Within PBEsol, CaPbMo2O8 (I-4) is found to have a hole mass (harmonic mean over directions) of 1.847 m_e, a shear modulus (Hill average) of 30.87 GPa, a Young's modulus (Hill average) of 81.73 GPa, a highest zone-centre vibration of the computed cell of 867.7 cm⁻¹, an energy of mixing from CaMoO4 and PbMoO4 in the I41/a structure of 9.206 meV/atom and a Poisson's ratio (Hill average) of 0.324.

MgGa$_{2}$HfO$_{6}$ (magnesium gallium hafnium oxide) (R3, #146) was studied in LDA (remark: doubtful: it includes the strain energy of another functional's geometry), where its energy of formation equals -2.88 eV per atom.

AgAlS$_{2}$ (silver aluminum sulfide) (R3m, #160) was studied in SOGGA, where its energy relative to the I-42d structure equals 16.92 meV/atom.

SrCaMgPBi (Cmc2$_{1}$, #36) was studied in PBEsol, where its bulk modulus equals 38 GPa.